With OFR2, we obtain for Hg4S3Te (Amm2) a computed electronic band gap of 0.0 eV.

Experimentally, BaCu2SnS3Se (P31) has a band gap of 1.8 eV. Calculations on BaCu2SnS3Se (P1) with GW (G₀W₀@r2SCAN) yield a computed electronic band gap of 1.7 eV.

With optB86b-vdW, we obtain for Au2Te2S (C2/m) a computed electronic band gap of 0.0 eV.

Experimentally, MgSe (zincblende, F-43m) has a band gap of 4.0 eV. With r2SCAN+D4, we obtain for rock-salt MgSe a computed electronic band gap of 2.5 eV.

With DD-r2SCANH, we obtain for Al₃As₅GaIn (Imm2) a computed electronic band gap of 2.0 eV.

When Cu2S4SiZn (orthorhombic, wurtzite-derived, Pmn21) at ambient pressure is measured, the band gap is 3.04 eV. With DSH, we obtain for wurtzite-stannite Cu₂S₄SiZn (at 2.5 GPa) a computed electronic band gap of 3.4 eV.

With LAK, we obtain for Ba2Pb2As2O (I4/mmm) (on the lattice of Ba2Ca2As2O) a computed electronic band gap of 0.0 eV.

Calculations on Au₁₀NbTa (C2/m) with GGA-PBEsol yield a computed electronic band gap of 0.0 eV.

Calculations on GaLa₃O (Pm3̄m) with sX-LDA yield a computed electronic band gap of 0.0 eV.

With HSE06, we obtain for AlNZr₆ (R3̄) a computed electronic band gap of 0.0 eV.

In experiments on unstrained SZn (2H, P63mc), the band gap is 3.91 eV (2 K, gap at Gamma). With DD-RSH-CAM, we obtain for hexagonal SZn (biaxial ε_∥ = +2%, (101̄0) plane) a computed electronic band gap of 3.7 eV.

With HSE06, we obtain for SrIn2I4 (C2/m) (-2.4% biaxial strain in the (010) plane, other dimensions held) a computed electronic band gap of 2.7 eV.

With r²SCAN, we obtain for wolframite InTaO4 (P2/c) a computed electronic band gap of 4.3 eV.

With GGA-PBEsol, we obtain for Bi₂InO₈Tl (C2/m) (remark: doubtful: the gap is so narrow that the bands may be crossed or inverted) a computed electronic band gap of 0.1 eV.

Calculations on Hf₂N₄Si (P3̄m1) with WC yield a computed electronic band gap of 0.0 eV.

Calculations on LiPSn (P3m1) with HSE06 yield a computed electronic band gap of 0.7 eV.